- gas-phase dissociative ionization e⁻ + IrMe(CO) → IrMe + CO⁺ + 2 e⁻: CCSD(T)//ωB97X-D3(BJ) (remark: not checked against measurements; includes a large, rough spin-orbit shift) thermochemical threshold energy at 0 K 16.23 eV
- the gas-phase dissociative electron attachment e⁻ + SiH3(iPr) → SiH2(iPr)⁻ + H: B2GP-PLYP-D3(BJ)//ωB97X-D3(BJ) (remark: not checked against measurements) thermochemical threshold energy at 0 K 2.71 eV